Simulation summary

crystal; symmetry; case; expt.; functional; result
InGaSSe; #31; -; -; GGA-PBEsol; "lattice constant a 3.884 Å; lattice constant b 4.525 Å; lattice constant c 10.34 Å; density 5.404 g/cm³; mean distance to the nearest neighbour 2.423 Å; shortest distance between two atoms 2.317 Å"
Ba5Ca; P4/mmm; -; -; r²SCAN; "lattice constant a 5.052 Å; lattice constant c 14.38 Å; density 3.288 g/cm³; mean distance to the nearest neighbour 4.273 Å; shortest distance between two atoms 4.184 Å"
Ge3SiC2; #1; -; -; r²SCAN; "lattice constant a 3.439 Å; lattice constant b 4.986 Å; lattice constant c 5.965 Å; density 5.063 g/cm³; mean distance to the nearest neighbour 1.864 Å; mean distance from Ge to its nearest neighbour 2.064 Å"
WRh3; #194; Ir dopant on a Rh site, 1-in-18 replacement; -; r²SCAN; "lattice constant a 5.467 Å; lattice constant c 4.345 Å; mean distance from the doped site to its 12 nearest neighbours 2.710 Å; change in volume per atom 0.165 %"
NbAu2; #191; Mg dopant on an Au site, 1-in-18 replacement; -; r²SCAN; "lattice constant a 4.659 Å; lattice constant c 2.748 Å; mean distance from the doped site to its 11 nearest neighbours 2.881 Å; change in volume per atom 0.018 %"
NbW3Mo2; P4/mmm; -; -; r²SCAN; "lattice constant a 3.178 Å; lattice constant c 9.568 Å"
TaAu5; P4/mmm; -; -; r²SCAN; "lattice constant a 2.934 Å; lattice constant c 12.18 Å; density 18.46 g/cm³; mean distance to the nearest neighbour 2.882 Å; shortest distance between two atoms 2.848 Å"
LaAl3Si; #107; Ga dopant on an Al site (5-fold site), 1-in-15 replacement; -; r²SCAN; "lattice constant a 4.253 Å; lattice constant c 11.08 Å; mean distance from the doped site to its 5 nearest neighbours 2.582 Å; change in volume per atom -0.412 %"
Sc8C4N; #166; Si dopant on a C site (site 2 of 2), Si doping level: 6.25%; -; r²SCAN; "lattice constant a 6.681 Å; lattice constant c 16.21 Å; mean distance from the doped site to its 6 nearest neighbours 2.528 Å; change in volume per atom 1.648 %"
UPdIn; P-62m; Ni substituting for Pd (next to 6 In and 3 U), 16.7% Ni; -; GGA-PBEsol; "lattice constant a 7.143 Å; lattice constant c 4.182 Å; mean distance from the doped site to its 9 nearest neighbours 2.780 Å; change in volume per atom -1.534 %"
GaBPSb; Cm; -; -; r²SCAN; "lattice constant a 19.50 Å; lattice constant b 3.765 Å; lattice constant c 6.607 Å"
C14 YOs2; -; -; a = 5.307, c = 8.786 Å (MgZn2 type (C14)); r²SCAN; "lattice constant a 5.272 Å; lattice constant c 8.916 Å"
LiScTi2O6; #146; Bi dopant on a Ti site (6-fold site), 1-in-8 replacement; -; HSE06; "lattice constant a 5.175 Å; lattice constant c 13.94 Å; mean distance from the doped site to its 6 nearest neighbours 2.185 Å; change in volume per atom 3.991 %"
Ag2GeSTe2; Cmc21; -; -; HSE06; "lattice constant a 13.30 Å; lattice constant b 7.448 Å; lattice constant c 6.826 Å; density 5.655 g/cm³; mean distance to the nearest neighbour 2.478 Å; shortest distance between two atoms 2.312 Å"
tetrataenite (NiFe); -; Cd dopant on a Fe site, 1-in-16 replacement; -; GGA-PBEsol; "lattice constant a 2.496 Å; lattice constant c 3.536 Å; mean distance from the doped site to its 12 nearest neighbours 2.572 Å; change in volume per atom 2.279 %"
Ta3Zn2N; #213; Zr dopant on a Ta site, 1-in-12 replacement; -; r²SCAN; "lattice constant a 6.980 Å; mean distance from the doped site to its 2 nearest neighbours 2.231 Å; change in volume per atom 1.234 %"
InGa3P3Sb; #25; -; -; r²SCAN; "lattice constant a 4.020 Å; lattice constant b 8.165 Å; lattice constant c 5.705 Å"
Hf3Ge2; P4/mbm; Ta substituting for Hf (6-fold site), 1 in 18; -; r²SCAN; "lattice constant a 7.104 Å; lattice constant c 3.684 Å; mean distance from the doped site to its 6 nearest neighbours 2.768 Å; change in volume per atom -0.859 %"
titanium (Ti); #191; substitutional Pd dopant (11-fold site), 1-in-36 replacement; -; r²SCAN; "lattice constant a 4.559 Å; lattice constant c 2.827 Å; mean distance from the doped site to its 11 nearest neighbours 2.885 Å; change in volume per atom -0.299 %"
zinc blende gallium nitride; #216; Li dopant on a Ga site, 1-in-16 replacement; -; r²SCAN; "lattice constant a 4.504 Å; mean distance from the doped site to its 4 nearest neighbours 2.061 Å; change in volume per atom 0.384 %"
FrCdCl3; P63/mmc; -; -; r²SCAN; "lattice constant a 7.460 Å; lattice constant c 6.502 Å"
silver arsenate (Ag3AsO4); #218; Hg dopant on an Ag site, 1-in-12 replacement; -; r²SCAN; "lattice constant a 6.162 Å; mean distance from the doped site to its 4 nearest neighbours 2.397 Å; change in volume per atom 1.108 %"
Mg4Ni5Sn6; Cm; -; -; r²SCAN; "lattice constant a 7.442 Å; lattice constant b 4.296 Å; lattice constant c 17.82 Å"
Nb2MoCo; #225; Ti dopant on a Nb site, 1-in-16 replacement; -; GGA-PBEsol; "lattice constant a 6.228 Å; mean distance from the doped site to its 8 nearest neighbours 2.682 Å; change in volume per atom -0.532 %"
cobalt carbodiimide (CoCN2); #194; -; -; r²SCAN; "lattice constant a 2.988 Å; lattice constant c 9.147 Å"
4H-silicon carbide; -; Nb dopant on a Si site (site 1 of 2), 1-in-16 replacement; -; r²SCAN; "lattice constant a 3.107 Å; lattice constant c 10.16 Å; mean distance from the doped site to its 4 nearest neighbours 2.050 Å; change in volume per atom 2.734 %"
Sc5SeS4; R-3m; -; -; r²SCAN; "lattice constant a 3.713 Å; lattice constant c 45.72 Å"
MoIr5Al4; #123; -; -; r²SCAN; "lattice constant a 2.916 Å; lattice constant c 16.08 Å"
corundum-type V2O3; R-3c; Cd substituting for V, 1 in 16; -; r²SCAN; "lattice constant a 5.016 Å; lattice constant c 13.97 Å; mean distance from the doped site to its 6 nearest neighbours 2.261 Å; change in volume per atom 1.431 %"
NbNiSi; P4/nmm; -; -; r²SCAN; "lattice constant a 3.552 Å; lattice constant c 6.411 Å; density 7.378 g/cm³; mean distance to the nearest neighbour 2.414 Å; shortest distance between two atoms 2.297 Å"
Ti2TaW2N5; P3m1; C substituting for N (next to 3 Ta and 3 Ti), 1 in 20; -; r²SCAN; "lattice constant a 2.897 Å; lattice constant c 13.97 Å; mean distance from the doped site to its 6 nearest neighbours 2.177 Å; change in volume per atom 0.354 %"
Bi3SbSeTe5; #160; As dopant on a Se site, 1-in-4 replacement; -; r²SCAN+D3(BJ); "lattice constant a 4.306 Å; lattice constant c 61.38 Å; mean distance from the doped site to its 3 nearest neighbours 2.854 Å; change in volume per atom -1.392 %"